compound  symmetry  case  functional  remark  result
the reaction AlH(MeCp)* → AlH* + (MeCp)* on Al-terminated D023-ZrAl3(110)  -  -  optB88-vdW//rev-vdW-DF2  this method puts whole depositions too far uphill  ΔE_r (each adsorbed species calculated separately) 0.23 eV
alpha-Al2O3  R-3c  substitutional Be impurity at the Al site (Be_Al), charge +2, spin 3/2, about C3 symmetry, nucleus: Be with 3 O at 1.58 Å, part of the defect, 2.84 Å from the atom with the most spin  PBEsol on HSE06 geometries  -  isotropic hyperfine coupling constant for ⁹Be 0.24 MHz; ⁹Be anisotropic hyperfine parameter b (A∥ = a + 2b) -0.13 MHz; quadrupole interaction constant eQV_zz/h for ⁹Be 2.08 MHz; Voronoi spin population of the atom -0.003 electrons
chlorine-passivated (2×1) reconstruction of the germanium (001) surface, outside the reaction site  -  reaction NH3(g) → NH2* + H* (dissociative adsorption) at the two atoms of one dimer (bare Ge and bare Ge), cell cross-section 2.56 nm² parallel to the surface  RPBE//r2SCAN+rVV10  not checked against measurements  E_ads before reaction (negative = bound) -1.27 eV; reaction energy relative to the separated reactants -0.50 eV
amorphous In-Zn-O with In:Zn = 5:1  -  O atom (neighbours In at 2.00 Å (which has 4 O), In at 2.03 Å (5 O), In at 2.19 Å (5 O); 3.04 Å from the defect) at an O vacancy (charge +2; the missing O was bonded to 1 In and 2 Zn; nearest metals In at 2.4 Å, Zn at 2.4 Å, Zn at 2.7 Å, In at 3.6 Å and In at 3.7 Å), broadening of 1 eV, energy axis shifted so the ZnO peak matches experiment  r2SCAN with a full core hole  not checked against measurements; a learned potential made the glass  O K-edge XANES peak height (absolute cross section, peak 1 of 4) 0.73 Mb; X-ray absorption cross-section σ at the 2nd of 4 O K-edge peaks 0.75 Mb; absolute height of the 3rd of 4 oxygen K-edge absorption peaks 0.55 Mb; O K-edge absorption cross section at the 4th of 4 peaks 0.40 Mb
the reaction MoH2Cp2* → MoH2(Cp)* + (Cp)* on Mo(111)  -  -  r2SCAN+rVV10//rev-vdW-DF2  the same calculation in rev-vdW-DF2 missed its lab check; the barrier may be far too high, as the path may not begin at the reactant's lowest pose; it probably has a faster way to split; no saddle, as the path falls straight to the products  E_a,app along the proposed path (gas-phase reactant as reference) -4.42 eV
one Ar atom on free-standing monolayer 1H-MoS2 with two S vacancies, one in each face and as close as they can be  -  -  rev-vdW-DF2 on r2SCAN+rVV10 geometries  r2SCAN+rVV10 missed its lab check on the few such cases measured  E_ad at the equilibrium physisorption distance (negative means bound) -0.132 eV
the reaction Rh(acac)(CO)2* → Rh(CO)2* + acac* on Rh(111) precovered with 6.4 CH3 per nm²  -  1.57 nm² cell, acac: acetylacetonate  harmonic transition-state theory on RPBE//rev-vdW-DF2  any barrier to entering the layer is left out; DFT didn't follow the whole path; may be too fast, as any rise to the separated fragments isn't counted  log10 of the probability of reaction per impinging gas molecule at 300 °C, provided the layer does not block it -42.4
aqueous [TaO(H2SiO4)(OH)3(H2O)]²⁻  -  distorted octahedral, singlet, ligand bound by 1 O, protonated at O ×2; ligand, in any protonation state: silicate  ωB97M-V/SMD//B3LYP-D4 with no outer waters  -  energy of the highest occupied molecular orbital -9.551 eV; energy of the lowest unoccupied molecular orbital (which may be diffuse) 0.785 eV; implicit-solvent free energy of solvation -864.3 kJ/mol; dipole moment (origin at the center of mass) 8.10 D
the reaction HCOOH* → HCOO* + H* on Ru(10-15) precovered with 1.2 chd per nm²  -  1.69 nm² cell, chd: 1,3-cyclohexadiene  rev-vdW-DF2  -  breaking O-H bond distance at the TS 1.36 angstrom; imaginary frequency of the transition state (magnitude, rigid slab) 1058 cm^-1; net Bader charge of the adsorbate at the transition state -0.41 e; zero-point energy contribution to the forward activation barrier -0.18 eV
hydroxylated anatase TiO2(001) surface (4.7 terminal OH/nm²)  -  C atom (in C4H11O3Ti; bonded to 2 H, O and C; one of 2 alike) of the adsorbed product of the step O-Ti(OEt)3* + H2O → O-Ti(OH)(OEt)2* + EtOH (earlier: Ti(OEt)4 monomer binds at O-H and loses OEt as EtOH), θ = 0.78 nm⁻²  HSE06 ΔSCF on r2SCAN+rVV10 geometries  its lab check passed, but had no case like this; the real surface's full reconstruction is left out; the product may have lower forms  E_B(C 1s) (adsorbate-free surface E_vac = 0, calibrated to one experimental line) 291.59 eV
rock-salt PbSe  Fm-3m  As on Pb's site, with the pure elements as reservoirs  rev-vdW-DF2 with HSE06 band edges  not checked against measurements  formation energy ΔE_f with the Fermi level at the center of the bandgap 1.53 eV; energetically most favorable charge state, Fermi level halfway between VBM and CBM 1 e
bridged organosilica glass (SiCOH) with 25% CH2 and 75% O bridges (simulated as Si32C16O48H32)  -  reaction Si-O + H2S → Si-SH + H-O of one molecule with one Si-O bond, at one Si–O–Si linkage of 135°, 1.64 Å breaking bond selected for a low-energy saddle point, target Si bonded to 3 O and 1 C, leaving O to 2 Si  r2SCAN+rVV10  not checked against measurements; the glass is a bond-switching model  E(pre-reaction complex) − E(empty glass) − E(free molecule) -0.16 eV
a single Ge adatom on Cu(111)  -  -  GGA-PBEsol  the same calculation in r2SCAN+rVV10 missed its lab check on barriers  surface migration energy by the hopping mechanism, easiest direction 0.067 eV
ordered AlSb0.125As0.875  F-43m  substitutional Sr impurity at the Al site (Sr_Al), ordered alloy, 16e, As×4 at 2.48 Å on average  DD-RSH-CAM  may be too deep; a less sure level; this method missed its lab check  (0/−) acceptor level above the valence band 0.47 eV; (0/−) acceptor level below the conduction band 1.32 eV
β-Si3N4(0001) with 6.0 NH2 and 6.0 NH per nm², after adding 2.7 HCl per nm²  -  one impact of a neutral 25 eV Ar atom, incident along the normal, aimed at a point 0.1 Å from the highest Si atom, on a line that passes 1.66 Å from H 4.3 Å above the top and 1.73 Å from N 3.3 Å above the top, slab at 0 K, at the moment of the greatest force on the projectile  r2SCAN meta-GGA  not checked against measurements; one trajectory, not a mean  potential energy change ΔE_pot from the resting slab and far-off projectile 8.19 eV
the gas-phase abstraction SiH2I2 + SiCl3 → SiH2I + SiCl3I  -  -  ωB97X-D3(BJ)  -  Δ_rS(298 K, 1 bar) -0.3 J/(mol K); ZPE contribution to the enthalpy of reaction -4.0 kJ/mol